1. Si(111), with one Cl on each top Si atom, after adsorbing 5.2 Cl per nm², removal of one surface atom as SiCl2(g), 1.15 nm² cell: HSE06//r²SCAN+rVV10 (remark: not checked against measurements; a rebuilt layer, which a real surface needn't reach; an upper bound) removal energy (at the easiest site found, with any ligands taken from the surface) 2.58 eV